{"compound": "AlIn2GaN4", "space_group": "Cm", "system": "+1.5% shear strain between [010] and [100]", "method": "TPSS", "directional harmonic mean hole mass ⟨1/m_h*⟩⁻¹ [mₑ]": 0.237}